Simulation summary

[HSE06] Pca2_1 Hf0.5Zr0.5O2:(Y,Ti) with 6.25% Y and 3.12% Ti on the cation sublattice and 1.56% charge-compensating V_O on the O sublattice, zero stress, one Zr15Hf14Y2TiO63 special quasirandom structure (SQS) (remark: not checked against measurements): one third of the trace of the optical dielectric tensor = 4.51
[HSE06] Lu+Ta co-substituted ZrO2 with the tetragonal P42/nmc structure (cation-site fractions: 12.5% Lu, 12.5% Ta), zero stress, one Zr24Lu4Ta4O64 special quasirandom structure (SQS) (remark: not checked against measurements): one third of the trace of the optical dielectric tensor = 4.66
[HSE06] P21/c Hf0.5Zr0.5O2 with 3.12% of the cations replaced by Te, zero stress, one Zr16Hf15TeO64 special quasirandom structure (SQS) (remark: not checked against measurements): one third of the trace of the optical dielectric tensor = 4.44
[r²SCAN+rVV10] P21/c monoclinic Hf0.5Zr0.5O2 with cation-site Al (3.12%) and anion-site F (1.56%), zero stress, one Zr16Hf15AlO63F special quasirandom structure (SQS) (remark: not checked against measurements): one third of the trace of the optical dielectric tensor = 4.66
[HSE06] P21/c HfO2 with 3.12% of the cations replaced by Ce, zero stress, one Hf31CeO64 special quasirandom structure (SQS) (remark: not checked against measurements): one third of the trace of the optical dielectric tensor = 4.30
[PBEsol] polar Pca2₁ phase of ZrO2 with 3.12 cat.% Lu and 3.12 cat.% Ta, zero stress, one Zr30LuTaO64 special quasirandom structure (SQS) (remark: not checked against measurements): one third of the trace of the optical dielectric tensor = 5.52
[r2SCAN] P21/c ZrO2 with 9.38% of the cations replaced by Be, charge-balanced by O vacancies at 4.69% site concentration, zero stress, one Zr29Be3O61 special quasirandom structure (SQS) (remark: not checked against measurements): one third of the trace of the optical dielectric tensor = 4.58
[HSE06] polar Pca2₁ phase of ZrO2 with 3.12 cat.% Y and 3.12 cat.% Nb, zero stress, one Zr30YNbO64 special quasirandom structure (SQS) (remark: not checked against measurements): one third of the trace of the optical dielectric tensor = 4.70
[r²SCAN+rVV10] HfO2 in the tetragonal P42/nmc structure with Gd replacing 3.12% of the cations and F replacing 1.56% of the anions, zero stress, one Hf31GdO63F special quasirandom structure (SQS) (remark: not checked against measurements; the cell is held, and may deform if free): one third of the trace of the optical dielectric tensor = 4.72
[HSE06] P21/c ZrO2 with 6.25% of the cations replaced by Ge, zero stress, one Zr30Ge2O64 special quasirandom structure (SQS) (remark: not checked against measurements): one third of the trace of the optical dielectric tensor = 4.48
[HSE06] HfO2 (polar orthorhombic, No. 29) doped with Sc on 12.5% of cation sites and F on 6.25% of anion sites, zero stress, one Hf28Sc4O60F4 special quasirandom structure (SQS) (remark: not checked against measurements): one third of the trace of the optical dielectric tensor = 4.28
[r²SCAN+rVV10] tetragonal (P42/nmc) ZrO2 doped with 6.25 at.% Ce (cation basis), coherent with the (001) plane of the polar phase at -2% biaxial strain, in its own most stable orientation, one SQS supercell (Zr30Ce2O64) (remark: not checked against measurements): one third of the trace of the optical dielectric tensor = 5.25
[r²SCAN+rVV10] Sr-doped tetragonal (P42/nmc) Hf0.5Zr0.5O2 with Sr on 6.25% of cation sites and compensating vacancies on 3.12% of O sites, zero stress, one Hf15Zr15Sr2O62 special quasirandom structure (SQS) (remark: not checked against measurements; the tetragonal cell is distorted, and is tetragonal only on average): one third of the trace of the optical dielectric tensor = 4.80
[r²SCAN+rVV10] Ba-doped tetragonal (P42/nmc) ZrO2 with Ba on 3.12% of cation sites and compensating vacancies on 1.56% of O sites, coherent with the (111) plane of the polar phase at 0% biaxial strain, in its own most stable orientation, one SQS supercell (Zr31BaO63) (remark: not checked against measurements): one third of the trace of the optical dielectric tensor = 5.05
[r2SCAN] tetragonal (P42/nmc) ZrO2 doped with 9.38 at.% Ti (cation basis), zero stress, one Zr29Ti3O64 special quasirandom structure (SQS) (remark: not checked against measurements; the cell is held, and may deform if free): one third of the trace of the optical dielectric tensor = 5.15
[r²SCAN+rVV10] P21/c ZrO2 with 18.8% of the cations replaced by La, charge-balanced by O vacancies at 4.69% site concentration, zero stress, one Zr26La6O61 special quasirandom structure (SQS) (remark: not checked against measurements): one third of the trace of the optical dielectric tensor = 4.72